Computed values

Within DFT-LDA, Sb2STe2 in No. 10 (-2% axial strain in the [010] direction) is found to have a computed energy gap of 0.18 eV.
CoBa2B2O6 in No. 166 (+3.6% biaxial strain parallel to (0001)) was studied in DFT-LDA, where its computed energy gap equals 0.00 eV.
LiYBaSSe2 in No. 63 (lattice fixed to that of BaScLiSSe2) was studied in AM05, where its computed energy gap equals 1.30 eV.
CuBa2P2 in No. 36 (+3% shear deformation between [100] and [001]) was studied in r²SCAN, where its computed energy gap equals 0.00 eV.
GaHgIr2 in No. 225 was studied in AM05, where its computed energy gap equals 0.00 eV.
C8H28F10N4O2Ti2 in P21/c (at 2.5 GPa) was studied in LC-ωPBE (remark: not the ground state), where its computed energy gap equals 8.87 eV.
CH4N2Se in No. 26 (at a pressure of 2 GPa) was studied in SCAN, where its computed energy gap equals 3.16 eV.
beta-V2Mg2O7 (+1.5% biaxial strain parallel to (001)) was studied in M06-SX, where its computed energy gap equals 5.11 eV.